{"compound": "Ge3N4", "space_group": "P31c", "method": "r2SCAN", "remark": "signs depend on the cell's orientation", "r11^el [pm/V]": -0.29, "r13^el [pm/V]": 0.29, "r51^el [pm/V]": 0.29, "r33^el [pm/V]": -0.20}
{"compound": "LiZnP", "space_group": "F-43m", "method": "r2SCAN", "remark": "signs depend on the cell's orientation", "r41^el [pm/V]": 2.55}
{"compound": "AgAlTeSe", "space_group": "I2₁2₁2₁", "method": "r2SCAN and r2SCAN+rVV10", "remark": "signs depend on the cell's orientation", "r41^el [pm/V]": -1.80, "r52^el [pm/V]": -1.84, "r63^el [pm/V]": -1.76}
{"compound": "K3WO(SH)S3", "space_group": "Pmn21", "method": "r2SCAN and r2SCAN+rVV10", "remark": "signs depend on the cell's orientation", "r13^el [pm/V]": -0.93, "r51^el [pm/V]": -1.05, "r42^el [pm/V]": 0.23, "r23^el [pm/V]": 0.21, "r33^el [pm/V]": -0.33}
{"compound": "LiBrO4·3H2O", "space_group": "P63mc", "method": "r2SCAN and r2SCAN+rVV10", "remark": "signs depend on the cell's orientation", "r33^el [pm/V]": -0.19, "r13^el [pm/V]": 0.53, "r51^el [pm/V]": 0.57}
{"compound": "Ba₃B₆O₁₁F₂", "space_group": "P2₁", "method": "r2SCAN", "remark": "signs depend on the cell's orientation", "r22^el [pm/V]": -0.63, "r61^el [pm/V]": 0.45, "r12^el [pm/V]": 0.45, "r32^el [pm/V]": 0.26, "r63^el [pm/V]": 0.32, "r41^el [pm/V]": 0.32}
{"compound": "Ga₂AlAsSe₃", "space_group": "Cm", "method": "r2SCAN and r2SCAN+rVV10", "remark": "signs depend on the cell's orientation", "r42^el [pm/V]": 2.32, "r23^el [pm/V]": 2.26, "r31^el [pm/V]": 1.82, "r53^el [pm/V]": 1.85, "r11^el [pm/V]": -2.05, "r33^el [pm/V]": -1.17}
{"compound": "CdBeS₂", "space_group": "Pmc2₁", "method": "r2SCAN", "remark": "signs depend on the cell's orientation", "r33^el [pm/V]": -1.68, "r23^el [pm/V]": 0.91, "r42^el [pm/V]": 0.92, "r51^el [pm/V]": 0.20, "r13^el [pm/V]": 0.22}